First-principles data

Crystal; System; Method; Remark; Result
Σ25 (430)[001] symmetric tilt grain boundary in CsCl-type RuAl; -; PBEsol + Landauer transport; "the same calculation in r2SCAN missed its lab check on pure metals' clean boundaries; may depend on the cell's size; its magnetic state is unsure"; "specific resistance of one spin channel alone (spin up) 1.62 fΩ m²; specific resistance of one spin channel alone (spin down) 1.62 fΩ m²"
Si0.5Ge0.5(100)-(2×1) with one H per dimer atom, after adsorption of 2.4 HCl per nm²; removal of one surface atom as SiCl3(g), 1.23 nm² cell; RPBE//r2SCAN+rVV10; "not checked against measurements; a rebuilt layer, which a real surface needn't reach; an upper bound; one random arrangement of the alloy"; removal energy (at the easiest site found, with any ligands taken from the surface) 2.19 eV